Computed values

Within DD-PBE0 on HSE06 geometries, interstitial nitrogen complexed with iron at the gallium position in GaN (charge 0, spin 2, about Cs symmetry, nucleus: Ga with 4 N at 1.92 to 1.93 Å, 3.34 Å from the atom with the most spin, mean of 2 alike) is found to have a ⁶⁹Ga quadrupole coupling constant of 18.0 MHz and a Voronoi spin population of the atom of 0.007 electrons. Platinum at the gallium position in monoclinic Ga$_{2}$O$_{3}$ (charge 0, spin 1/2, on the Ga site with 6 O at a mean 2.00 Å, about C1 symmetry, nucleus: Ga with 6 O at 1.93 to 2.13 Å, 3.13 Å from the atom with the most spin) was studied in r2SCAN on HSE06 geometries, where its ⁶⁹Ga quadrupole coupling constant equals 15.8 MHz and its Voronoi spin population of the atom equals -0.001 electrons. Ga on Zr's site next to Ga on Zr's site in monoclinic ZrO2 in P21/c (charge -1, spin 1/2, about C1 symmetry, nucleus: Ga with 4 O at 1.91 to 1.94 Å, part of the defect, 2.61 Å from the atom with the most spin) was studied in r2SCAN on HSE06 geometries (remark: this charge is never the stable one), where its ⁶⁹Ga quadrupole coupling constant equals 32.3 MHz and its Voronoi spin population of the atom equals -0.006 electrons.